DFT results

When the reaction CF3CO* → CF3* + CO* on Rh(111) precovered with 4.0 I per nm² (1.01 nm² cell) is calculated with RPBE//rev-vdW-DF2, the reaction barrier measured from the adsorbed reactant is 1.58 eV, the reverse reaction barrier with respect to separately adsorbed products is 2.37 eV and the change in transition-state energy from the clean surface, with both energies relative to the gas is 0.49 eV. When Al–N(CH3)2 bond cleavage in Al(N(CH3)2)(Cp)* to give Al(Cp)* and N(CH3)2* on the Al/Rh-terminated (110) surface of RhAl is calculated with optB88-vdW//rev-vdW-DF2 (remark: the same calculation in rev-vdW-DF2 missed its lab check), the reaction barrier measured from the adsorbed reactant is 0.63 eV. We ran r2SCAN+rVV10//rev-vdW-DF2 on the reaction Ru(CH3C(CH)CHC(CH2)CH3)(dmpd)* → Ru(dmpd)* + CH3C(CH)CHC(CH2)CH3* on Ru(10-15) (dmpd: 2,4-dimethylpentadienyl) (remark: the same calculation in rev-vdW-DF2 missed its lab check; the barrier may be far too high, as the path may not begin at the reactant's lowest pose) and found that its reaction barrier measured from the adsorbed reactant is 1.23 eV. When conversion of adsorbed cyclo[CCHCHCHCH] to adsorbed CHCHCHCHC on NiAl(110) terminated by both Al and Ni is calculated with rev-vdW-DF2 (remark: this method missed its lab check), the reaction barrier measured from the adsorbed reactant is 1.16 eV.